Crystal  Space group  Case  Method  Remark  Result
the reaction AlCl3* + CuI* → AlCl3I* + Cu* on Al/Cu-terminated η2-CuAl(001) (axes b < c < a)  -  -  rev-vdW-DF2  this method puts whole depositions too far uphill  ΔE_rxn (species adsorbed separately) 0.64 eV
an O dangling bond (backed by two Hf) with added H near the interface of amorphous HfO2 on monolayer WS2  -  1.4 Å into the amorphous HfO2 from interface 2  HSE06+D3(BJ)  one site in one model; a lower structure may be missing; not checked against measurements  E_b(H) at constant q = 0 (vs. free H atom, E_b > 0 means bound) 5.40 eV; H binding energy vs. the free atom, positive when bound, E_F at the 1L-WS₂ VBM 5.32 eV; energy released on binding a free H atom, Fermi level at the middle of the monolayer WS₂ band gap 4.28 eV; binding energy of H relative to the free atom (positive = bound), Fermi energy at the conduction band edge of monolayer WS₂ 3.25 eV
clean (110) surface of tantalum  -  C atom (in C2H5; bonded to 3 H and C, and to Ta of the surface) of reacted ZnEt2 (split into C2H5Zn (on Ta) and C2H5 (on Ta)), surface concentration Γ = 0.81 nm⁻²  RPBE ΔSCF on r²SCAN+rVV10 geometries  not checked against measurements; other products may be lower  ΔBE (C 1s, adsorbate-free surface WF added) vs. C bonded to 3 H and C in DEZn gas -0.69 eV
bilayer of SnSSe (Se-Sn-S from the bottom) on SnSSe (S-Sn-Se from the bottom) sliding from AbC AcB to AbC BaC stacking  -  site letters run upward through the stack, cations lowercase and anions uppercase  r²SCAN+rVV10  this method missed its lab check  shear soliton width (Frenkel-Kontorova model) 3.86 nm
the reaction SiH3Cl* → SiH3* + Cl* on Ni/Si-terminated NiSi(111) precovered with 8.6 CO per nm²  -  1.16 nm² cell  harmonic transition-state theory on rev-vdW-DF2  this method missed its lab check on clean surfaces' barriers; the surface itself rearranges; the layer rearranges into a higher form than its reference, and a lower one may exist; the barrier may be too high, as the path starts above the reactants' lowest state  log10 of the site-normalized backward rate constant in s⁻¹ at unit coverages, 300 °C -8.6
amorphous indium gallium zinc oxide with an atomic ratio of In:Ga:Zn = 1:1:4  -  O atom (bonded to 1 In and 3 Zn; 3.27 Å from the defect) at interstitial H (charge +1; as a hydroxyl; nearest metals Zn at 2.4 Å, Zn at 2.4 Å, Zn at 2.4 Å, Zn at 2.6 Å and In at 2.7 Å)  r2SCAN  such values missed their lab check; a learned potential made the glass; includes a lasting rearrangement of the glass  ¹⁷O NMR quadrupolar coupling parameter C_Q 3.28 MHz; EFG asymmetry parameter η 0.59
Si₀.₅Ge₀.₅(100)-(2×1):F (one F per dimer atom)  -  etch step H(g) → H (on the site's neighbour Si), with the surface's Si-Si parted (the first reaction of H• near the Si-Si back bond of (*Ge)(*GeF)(*Si)SiF), near the site: one Si that starts bonded to Si at 2.35, Si at 2.36, Si at 2.37 and Ge at 2.40 Å, 1.22 nm² cell  r²SCAN+rVV10  one random arrangement of the alloy  interatomic distance between the newly bonded Si and H atoms in the product 1.51 Å
bixbyite indium oxide  Ia-3, cubic  complex formed by substitutional hafnium on the indium site and substitutional magnesium on the indium site (Hf(In)–Mg(In)), charge +1, spin 1/2, on the In site with 6 O at a mean 2.18 Å and the In site with 6 O at a mean 2.19 Å, about C1 symmetry, nucleus: In with 6 O at 2.13 to 2.19 Å, 2.19 Å from the atom with the most spin  HSE06  -  NQCC of ¹¹⁵In -92.8 MHz; EFG asymmetry parameter η 0.22; spin density integrated over the atom's Voronoi cell -0.010 electrons; PAW-sphere s spin population of the atom -0.006 electrons; p contribution to the site's PAW-sphere spin magnetisation -0.007 electrons; d-projected spin magnetization within the atom's PAW sphere 0.001 electrons
CO overlayer on Ir(100)  -  surface cell area 1.19 nm²  rev-vdW-DF2  -  work function Φ at 0.8 nm⁻² 5.89 eV; mean Bader partial charge summed over each adsorbate, at 0.8 adsorbates per square nanometer -0.13 e; work function Φ at 3.4 nm⁻² 6.12 eV; mean Bader partial charge summed over each adsorbate, at 3.4 adsorbates per square nanometer -0.13 e; work function Φ at 6.7 nm⁻² 6.39 eV; mean Bader partial charge summed over each adsorbate, at 6.7 adsorbates per square nanometer -0.13 e
m-HfO2  -  Tc on the Hf site, charge +1, spin 1, about C1 symmetry, nucleus: Hf with 7 O at 2.03 to 2.24 Å, 3.41 Å from the atom with the most spin  HSE06  hardly checked against measurements for such a metal; the isotropic part lacks core polarization  principal component of A(¹⁷⁷Hf) with the smallest absolute value 7.74 MHz; ¹⁷⁷Hf principal hyperfine coupling constant (middle by magnitude) 8.15 MHz; ¹⁷⁷Hf HFC principal value A_ii (greatest in magnitude) 9.80 MHz
H₂O₂* dissociation to OOH* and H* on Rh(111) with 1.9 preadsorbed methylcyclopentadienyl groups per nm²  -  surface cell area 1.57 nm²  harmonic transition-state theory on rev-vdW-DF2  this method missed its lab check on clean surfaces' barriers; any barrier to entering the layer is left out  log10(reaction probability per collision from the gas) at 300 °C, site blocking by the layer ignored -0.2
amorphous indium gallium zinc oxide with an atomic ratio of In:Ga:Zn = 2:1:1  -  O atom (bonded to 1 In and 2 Ga; 2.68 Å from the defect) at an O vacancy holding one H (charge -1; as H on metal; the missing O was bonded to 3 In and 1 Zn; nearest metals In at 1.8 Å, In at 2.1 Å, Zn at 2.2 Å, In at 2.3 Å and Ga at 3.2 Å)  HSE06 on r²SCAN geometries  such values missed their lab check; a learned potential made the glass; it may ionize in a larger cell; metals trap two of the electrons, and in HSE06 such forms are almost never as stable as charge +1  ¹⁷O NMR quadrupolar coupling parameter C_Q 5.77 MHz
Hf on W's site beside a vacancy of Se in free-standing monolayer 2H-WSe2  -  -  dielectric-dependent range-separated hybrid r²SCAN  a charge is only barely stable; such values missed their lab check  (0/+1) CTL above the VBM 0.13 eV; donor ionization energy (0/+1) 2.45 eV; (+1/0) charge transition level relative to the vacuum level -5.64 eV
the gas-phase protolysis SiBr(OH)3 + H2O → Si(OH)4 + HBr  -  -  CCSD(T)//ωB97X-D3(BJ)  the same calculation in ωB97M-V missed its lab check on activation energies; its basis overbinds saddles with such heavy atoms, so the barrier is probably too low  enthalpy of activation at 298 K (singlet pathway, from separated reactants) 48.3 kJ mol⁻¹
bilayer of ZrSSe (S-Zr-Se from the bottom) on SnS₂ in AbC AcB stacking  -  bottom-up stacking notation, uppercase anions, strained into a commensurate 1×1 cell  optB86b-vdW  not checked against measurements  potential step ΔV (upper minus lower vacuum) 33.4 mV; interlayer shear mode of rigid layers 14.4 cm-1; ω_LBM (rigid layers) 33.1 cm-1
reaction HiPr-amd* → iPr-amd* + H* on Al/Cu-terminated θ-CuAl2(101)  -  HiPr-amd: N,N'-diisopropylacetamidine, iPr-amd: N,N'-diisopropylacetamidinate  RPBE//rev-vdW-DF2  -  activation energy from the adsorbed reactant 1.05 eV; apparent activation barrier, referenced to the gas-phase reactant 0.84 eV